DFT results

## elementary step SiH₃CH₃* ⟶ CH₃* + SiH₃* on CoSi₂(111) (Si termination) precovered with 6.3 CH₂CHCH₂/nm², in-plane cell area 1.12 nm²
harmonic transition-state theory on r2SCAN+rVV10//rev-vdW-DF2 results
remark: the same calculation in rev-vdW-DF2 missed its lab check on clean surfaces' barriers; the surface itself rearranges; the layer rearranges into a higher form than its reference, and a lower one may exist; the barrier may be too high, as the path starts above the reactants' lowest state; a structure isn't fully relaxed; the search may have missed a lower arrangement of the layer; the barrier may be too low, as DFT didn't follow the whole path
log10 kb (s⁻¹ per site, unit coverages) at 300 °C: -6.3

## breakup of the adsorbed titanium complex Ti(cyclo[CCHCHCHCH])Cl₃ into surface-bound TiCl₃ and cyclo[CCHCHCHCH] fragments on Ti₅Si₃(0001) terminated by silicon and titanium
harmonic transition-state theory on RPBE//rev-vdW-DF2 results
remark: the program warned about an electronic state
log10 kb (s⁻¹ per site, unit coverages) at 300 °C: 4.0

## reaction Ir(MeCp)(cod)* → Ir(cyclo[CCH2CH2CHCHCH2CH2CH])(MeCp)* + H* on Ir(111) precovered with 3.7 N per nm², 1.61 nm² cell, cod: 1,5-cyclooctadiene
harmonic transition-state theory on optB88-vdW//rev-vdW-DF2 results
remark: the same calculation in rev-vdW-DF2 missed its lab check on clean surfaces' barriers; an adsorbate's ring lies on the surface, and has nearly left its metal
log10 kb (s⁻¹ per site, unit coverages) at 300 °C: -5.1

## reaction Co(tmeda)Cl* + AlH3Cl* → CoH(tmeda)Cl* + AlH2Cl* on Al/Co-terminated CoAl(110), tmeda: tetramethylethylenediamine
harmonic transition-state theory on optB88-vdW//rev-vdW-DF2 results
remark: the same calculation in rev-vdW-DF2 missed its lab check on barriers; the program warned about an electronic state; only an estimate, as no saddle converged
log10 kb (s⁻¹ per site, unit coverages) at 300 °C: 5.6